Calculated properties

Compound  System  Theory  Remark  Maximum O recoil energy in the slab [eV]  Maximum Si recoil energy in the slab [eV]  Maximum F recoil energy in the slab [eV]
rearranged form of amorphous SiO2 with F  one impact of a neutral 15 eV Ar atom, incident along the normal, aimed at a point 0.1 Å from the middle of the widest gap between the top atoms, on a line that passes 1.84 Å from F 0.5 Å below the top and 1.56 Å from O 1.2 Å below the top, slab at 0 K  r²SCAN molecular dynamics  the total energy wasn't well conserved; one trajectory, not a mean; a learned potential made the glass  2.40  1.42  1.06